{"formula": "low-cristobalite SiO₂(101) (single-silanol coverage: 4.9 nm⁻²)", "case": "band of the antisymmetric C-H stretch of CH3 bonded to N (the 3rd highest in wavenumber of 3 such; one mode per cell) at the reacting site after the step O-H* + Hf(NEtMe)4 → O-Hf(NEtMe)3* + HNEtMe, 1.6 nm² cell", "xc": "rev-vdW-DF2", "remark": "not checked against measurements; the product may have lower forms", "infrared intensity (per cell, field normal to the surface) [km/mol]": 22}
{"formula": "(0001) surface of β-Si₃N₄ bearing 6.0 NH₂ and 6.0 NH per square nanometer", "case": "band of the free N-H stretch of hydrogen-bonded NH2 bonded to Hf and Si (one mode per cell) at the reacting site after the step N-HfCl3* + NH3 → N-HfCl2(NH2)* + HCl (earlier: HfCl4 binds at N-H and loses Cl as HCl), 1.5 nm² cell", "xc": "r²SCAN+rVV10", "remark": "not checked against measurements; the product may have lower forms", "infrared intensity (per cell, field normal to the surface) [km/mol]": 12}